DFT results

Task: estimate the r2SCAN result for InGa5P5Sb [P3m1].
Answer: theoretical density 4.553 g/cm3, mean nearest-neighbour distance 2.400 Å, unit-cell edge length a 3.974 Å, unit cell dimension c 19.74 Å and avg. NN distance at the P site (4 neighbors) 2.424 Å

Task: estimate the r2SCAN+SOC result for MoAgCu2 [Pmm2].
Answer: ΔEf 0.46 eV atom⁻¹

Q: What does PBEsol give for Zr4GaSnN2 [P-6m2]?
A: The bulk modulus is 156 GPa.

Task: estimate the WC result for HfTa2N [P4/nmm] (remark: doubtful: it includes the strain energy of another functional's geometry).
Answer: ΔEf -1.03 eV atom⁻¹